{"compound": "amorphous SiOCN with 11 at.% H (Si₄₀O₄₀N₁₈C₁₀H₁₄ model)", "system": "reaction Si-N + CH3OH → Si-OCH3 + H-N of one molecule with one Si-N bond, a single 1.72 Å bond taken as typical, Si under attack has 2 Si–O and 2 Si–N bonds, leaving N bridges 3 Si with angles of 122° and 127° to the attacked bond", "method": "r²SCAN on r²SCAN+rVV10 geometries", "remark": "not checked against measurements; the glass is a bond-switching model", "energy of the molecule beside the bond before it reacts (relative to the free gas and the empty glass) [eV]": 0.17}
{"compound": "glassy TeO₂", "system": "reaction Te-O + HF → Te-F + H-O of one molecule with one Te-O bond, for one 1.89 Å Te–O bond chosen for its low-energy transition state, attacked Te coordinated by 4 O, leaving O by 2 Te, Te–O–Te angle 107°", "method": "rev-vdW-DF2 on r²SCAN+rVV10 geometries", "remark": "not checked against measurements; a learned potential made the glass", "energy of the molecule beside the bond before it reacts (relative to the free gas and the empty glass) [eV]": -0.74}
{"compound": "Si-rich a-SiN:H with 13 at.% H (Si₅₂N₅₆H₁₆ model)", "system": "reaction Si-H + HCl → Si-Cl + H2 of one molecule with one Si-H bond, a single 1.48 Å bond taken as typical, Si under attack has 1 Si–H and 3 Si–N bonds, leaving H is bonded to 1 Si", "method": "r²SCAN on r²SCAN+rVV10 geometries", "remark": "not checked against measurements; the glass is a bond-switching model", "energy of the molecule beside the bond before it reacts (relative to the free gas and the empty glass) [eV]": -0.12}
{"compound": "glassy Nb₂O₅", "system": "reaction Nb-O + NH3 → Nb-NH2 + H-O of one molecule with one Nb-O bond, for one 1.86 Å Nb–O bond selected for low product energy, attacked Nb coordinated by 5 O, leaving O by 2 Nb, Nb–O–Nb angle 110°", "method": "PBE0-D3(BJ) on r²SCAN+rVV10 geometries", "remark": "not checked against measurements; a learned potential made the glass; other bonds change too; the search is unsure in glasses with a metal; counted from a lower form of the glass", "energy of the molecule beside the bond before it reacts (relative to the free gas and the empty glass) [eV]": -0.95}
{"compound": "glassy InGaZnO₄", "system": "reaction In-O + H2S → In-SH + H-O of one molecule with one In-O bond, one representative bond of length 2.19 Å between the attacked In (bound to 6 O) and the departing O (bound to 4 In, at 108°, 112° and 139° to the bond)", "method": "rev-vdW-DF2 on r²SCAN+rVV10 geometries", "remark": "not checked against measurements; a learned potential made the glass; other bonds change too; the search is unsure in glasses with a metal", "energy of the molecule beside the bond before it reacts (relative to the free gas and the empty glass) [eV]": 2.53}
{"compound": "amorphous GeSe2", "system": "reaction Se-Se + HCl → Se-Cl + H-Se of one molecule with one Se-Se bond, at one 2.34 Å bond picked for a low transition state and for a low product, with the attacked Se bonded to 1 Se and 1 Ge, and the leaving Se to 1 Se and 1 Ge at an angle of 101° to the bond", "method": "r²SCAN on r²SCAN+rVV10 geometries", "remark": "not checked against measurements; a learned potential made the glass; counted from a lower form of the glass", "energy of the molecule beside the bond before it reacts (relative to the free gas and the empty glass) [eV]": -0.18}
{"compound": "low-k organosilicate glass (SiCOH) with a 1:3 CH3:Si ratio (Si₃₀C₁₀O₅₅H₃₀ supercell)", "system": "reaction Si-O + HBr → Si-Br + H-O of one molecule with one Si-O bond, for one representative 1.62 Å Si–O bond, attacked Si coordinated by 4 O, leaving O by 2 Si, Si–O–Si angle 137°", "method": "r²SCAN+rVV10", "remark": "not checked against measurements; the glass is a bond-switching model", "energy of the molecule beside the bond before it reacts (relative to the free gas and the empty glass) [eV]": -0.01}
{"compound": "Si₂₂C₂₂O₃₃H₆₆ supercell representing low-k OSG (SiCOH) with one terminal methyl per Si", "system": "reaction Si-CH3 + HBr → Si-Br + CH4 of one molecule with one Si-CH3 bond, at one 1.85 Å Si–C linkage selected for a low-energy final state, target Si bonded to 2 O and 2 C, leaving C to 3 H and 1 Si, with Si–C–X angles of 111°, 111° and 112°", "method": "PBE0-D3(BJ) on r²SCAN+rVV10 geometries", "remark": "not checked against measurements; the glass is a bond-switching model", "energy of the molecule beside the bond before it reacts (relative to the free gas and the empty glass) [eV]": -0.34}
{"compound": "glassy Hf₂Si₂O₅N₂", "system": "reaction Hf-O + H2 → Hf-H + H-O of one molecule with one Hf-O bond, attack on Hf (linked to 4 O, 2 N) with O leaving (linked to 1 Si, 2 Hf, at 97° and 100° to the breaking bond), for one representative linkage of 2.11 Å", "method": "PBE0-D3(BJ) on r²SCAN+rVV10 geometries", "remark": "not checked against measurements; a learned potential made the glass; other bonds change too; the search is unsure in glasses with a metal", "energy of the molecule beside the bond before it reacts (relative to the free gas and the empty glass) [eV]": 0.23}
{"compound": "glassy Zn₂SiO₄", "system": "reaction Si-O + NH3 → Si-NH2 + H-O of one molecule with one Si-O bond, at a representative 1.61 Å Si–O bond, with the attacked Si coordinated by 4 O, and the leaving O by 1 Si and 2 Zn at 108° and 143° to that bond", "method": "rev-vdW-DF2 on r²SCAN+rVV10 geometries", "remark": "not checked against measurements; a learned potential made the glass; other bonds change too; the search is unsure in glasses with a metal", "energy of the molecule beside the bond before it reacts (relative to the free gas and the empty glass) [eV]": 0.35}
{"compound": "BPSG dielectric containing three boron and two phosphorus atoms per 14 silicon atoms (represented by Si₂₈B₆P₄O₇₅)", "system": "reaction B-O + HBr → B-Br + H-O of one molecule with one B-O bond, B–O scission at a site chosen as representative, 1.36 Å bond, target B bound to 3 O, leaving-group O shared by 1 B and 1 Si with a bridging angle of 137°", "method": "r²SCAN+rVV10", "remark": "not checked against measurements; the glass is a bond-switching model", "energy of the molecule beside the bond before it reacts (relative to the free gas and the empty glass) [eV]": 0.13}
{"compound": "glassy GeSe", "system": "reaction Ge-Se + HCl → Ge-Cl + H-Se of one molecule with one Ge-Se bond, one Ge–Se–Ge linkage of 113° picked for low TS energy, reacting bond 2.41 Å, with 1 Se and 3 Ge on the attacked Ge and 2 Ge on the leaving Se", "method": "PBE0-D3(BJ) on r²SCAN+rVV10 geometries", "remark": "not checked against measurements; a learned potential made the glass", "energy of the molecule beside the bond before it reacts (relative to the free gas and the empty glass) [eV]": -0.61}
{"compound": "glassy GeO₂", "system": "reaction Ge-O + CH3OH → Ge-OCH3 + H-O of one molecule with one Ge-O bond, for one representative 1.74 Å Ge–O bond, attacked Ge coordinated by 4 O, leaving O by 2 Ge, Ge–O–Ge angle 126°", "method": "PBE0-D3(BJ) on r²SCAN+rVV10 geometries", "remark": "not checked against measurements; a learned potential made the glass; other bonds change too", "energy of the molecule beside the bond before it reacts (relative to the free gas and the empty glass) [eV]": -0.42}
{"compound": "glassy Ga₂O₃", "system": "reaction Ga-O + H2S → Ga-SH + H-O of one molecule with one Ga-O bond, scission of a representative 2.01 Å bond, with 6 O around the attacked gallium and 3 Ga around the leaving oxygen, whose other bonds lie 107° and 131° from it", "method": "r²SCAN+rVV10", "remark": "not checked against measurements; a learned potential made the glass; other bonds change too; the search is unsure in glasses with a metal", "energy of the molecule beside the bond before it reacts (relative to the free gas and the empty glass) [eV]": 2.40}
{"compound": "amorphous WO3", "system": "reaction W-O + H2 → W-H + H-O of one molecule with one W-O bond, at one 1.7 Å bond picked for a low product, with the attacked W bonded to 4 O, and the leaving O to 1 W", "method": "PBE0-D3(BJ) on r²SCAN+rVV10 geometries", "remark": "not checked against measurements; a learned potential made the glass; its cells are open ones, with large voids; the search is unsure in glasses with a metal", "energy of the molecule beside the bond before it reacts (relative to the free gas and the empty glass) [eV]": -0.12}
{"compound": "amorphous SiOₓ with x = 1.5 (modelled as Si44O66)", "system": "reaction Si-O + HCl → Si-Cl + H-O of one molecule with one Si-O bond, at one 1.63 Å bond picked for a low product, with the attacked Si bonded to 4 O, and the leaving O to 2 Si at an angle of 153° to the bond", "method": "PBE0-D3(BJ) on r²SCAN+rVV10 geometries", "remark": "not checked against measurements; the glass is a bond-switching model", "energy of the molecule beside the bond before it reacts (relative to the free gas and the empty glass) [eV]": -0.07}